| Compound | Symmetry | System | Functional | Result |
|---|---|---|---|---|
| CoSBr | Pmmn | - | DFT-PBE | near-Fermi-level density of states (DOS, window half-width ≈ 0.2 eV) 0.260 states/eV per atom |
| MoHfN2 | P-6m2 | - | DFT-PBEsol | near-Fermi-level density of states (DOS, window half-width ≈ 0.2 eV) 0.269 states/eV per atom; Fermi-surface average of v_F 2.437 10⁵ m/s |
| GaP (gallium phosphide) | P63/mmc | - | DFT-PBE | near-Fermi-level density of states (DOS, window half-width ≈ 0.2 eV) 0.386 states/eV per atom; energy relative to zinc blende 446.8 meV/atom |
| NiIrGeSi | Pmn21 | on the lattice of IrPtGeSi | DFT-PBE | near-Fermi-level density of states (DOS, window half-width ≈ 0.2 eV) 0.233 states/eV per atom |